4H-SiC (P63mc), vacancy of C, 4H polytype, charge +1, spin 1/2, on the quasi-cubic site of C, about Cs symmetry, nucleus: C with 4 Si at 1.85 to 1.90 Å, 1.85 Å from the atom with the most spin, mean of 2 alike | DD-PBE0 on HSE06 geometries | carbon-13 contact hyperfine coupling: 21.7 MHz | b(¹³C) (where A∥ = a + 2b): 3.20 MHz | spin density integrated over the atom's Voronoi cell: 0.034 electrons
C (Fd-3m, #227), nitrogen–hydrogen complex (N_C–H_i), charge +1, spin 1/2, about C3v symmetry, nucleus: C with 4 C at 1.52 to 1.54 Å, 3.66 Å from the atom with the most spin, mean of 3 alike | r2SCAN on HSE06 geometries (remark: in a test radical the isotropic part was over 25% off the all-electron value) | carbon-13 contact hyperfine coupling: 10.2 MHz | b(¹³C) (where A∥ = a + 2b): 1.71 MHz